Computed values

With GGA-PBEsol, we obtain for palladium atoms randomly occupying titanium lattice sites in orthorhombic titanium disilicide (Fddd, #70) (c = 11.9/100 per lattice site, or 36% relative to Ti sites only) a typical nearest-neighbor distance d(Pd–Pd) of 3.45 Å, a typical interatomic distance from palladium to the closest titanium atom of 3.07 Å, a typical interatomic distance from palladium to the closest silicon atom of 2.48 Å, a typical nearest-neighbor distance d(Ti–Ti) of 3.18 Å, a typical interatomic distance from titanium to the closest silicon atom of 2.53 Å and a typical nearest-neighbor distance d(Si–Si) of 2.48 Å.